| compound | system | theory | remark | O K-edge XANES onset shift (same atom, with defect minus without) [eV] | centre-of-gravity shift of the O K-edge absorption spectrum with respect to the same atom in the defect-free cell [eV] |
|---|---|---|---|---|---|
| InGaZnO4 (amorphous) | O atom (neighbours Zn at 1.91 Å (which has 4 O), Zn at 2.06 Å (5 O), In at 2.15 Å (5 O), In at 2.35 Å (6 O); 1.79 Å from the defect) at an O vacancy (charge +2; the missing O was bonded to 1 In, 1 Ga and 1 Zn; nearest metals In at 2.1 Å, Ga at 2.3 Å, Zn at 2.4 Å, In at 3.0 Å and In at 3.4 Å) | r2SCAN with a full core hole | such values missed their lab check; a learned potential made the glass | -0.21 | -0.20 |